First-principles data

With HSE06+SOC, we obtain for conduction electrons in ClH₂O₆RbSe₂Zn (P2/c) a thermoelectric power at 600 K and a carrier density of 1e+18 cm⁻³ of -607 μV/K, a thermoelectric power at 600 K and a carrier density of 1e+19 cm⁻³ of -409 μV/K, a thermoelectric power at 600 K and a carrier density of 1e+20 cm⁻³ of -218 μV/K and a thermoelectric power at 600 K and a carrier density of 1e+21 cm⁻³ of -84 μV/K.

Calculations on conduction electrons in S₈TiZr₃ (R3̄m) with HSE06+SOC yield a thermoelectric power at 600 K and a carrier density of 1e+18 cm⁻³ of -612 μV/K, a thermoelectric power at 600 K and a carrier density of 1e+19 cm⁻³ of -417 μV/K, a thermoelectric power at 600 K and a carrier density of 1e+20 cm⁻³ of -242 μV/K and a thermoelectric power at 600 K and a carrier density of 1e+21 cm⁻³ of -104 μV/K.